{"formula": "As2Ga7N2P3", "sg": "P1", "case": "oxygen substituting for nitrogen (O_N) (site 2 of 2), substituted fraction x = 1/4", "xc": "DFT-PBEsol", "energy of substitution [eV]": -1.81}
{"formula": "BaGaPt", "sg": "P4/nmm", "case": "(100) face, film thickness 6.9 Å", "xc": "SevenNet-l3i5 (machine-learned potential)", "surface energy [J/m²]": 0.52}
{"formula": "NbSi7N8O4", "sg": "P1", "case": "middle pair", "xc": "DFT-HSE06", "a [Å]": 7.440, "unit-cell edge length b [Å]": 7.427, "unit cell dimension c [Å]": 9.154, "minimum distance between the two niobium atoms [Å]": 4.299}
{"formula": "BiPd14Pt", "sg": "Amm2", "case": "neutral platinum-on-palladium antisite defect (Pt_Pd) (site 2 of 7), 32-atom cell, μi = μi(pure element)", "xc": "MS0", "remark": "doubtful: it includes the strain energy of another functional's geometry", "E_f [eV]": -0.04}